Simulation summary

AgInSnTe2Se2 (P1) by SCAN+rVV10 => mh* (harmonic average over directions) 0.190 m₀, ΔH_mix relative to AgInSnTe4 (I-4) and AgInSnSe4 (I-4) 5.700 meV per atom
CsIBr6 (R-3m) by LDA (VWN) => mh* (harmonic average over directions) 1.523 m₀
lutetium copper oxide LuCuO2 (R-3m) by LDA (remark: doubtful) => mh* (harmonic average over directions) 1.304 m₀
Au2Ga2Se3Te (C2) by EV93 => mh* (harmonic average over directions) 0.218 m₀
Ir2Bi2SeS (P21) by PBEsol (remark: doubtful) => mh* (harmonic average over directions) 0.343 m₀
cesium strontium calcium chloride Cs2SrCaCl6 (Fm-3m) by PBEsol (remark: doubtful) => mh* (harmonic average over directions) 1.846 m₀
sodium lutetium telluride NaLuTe2 (P-3m1) by PBEsol => mh* (harmonic average over directions) 0.269 m₀, VRH shear modulus G 20.27 GPa, VRH Young's modulus 50.44 GPa, second-order elastic constant C11 66.29 GPa, second-order elastic constant C12 23.46 GPa
sodium lanthanum selenide NaLaSe2 (R-3m) by LDA => mh* (harmonic average over directions) 1.118 m₀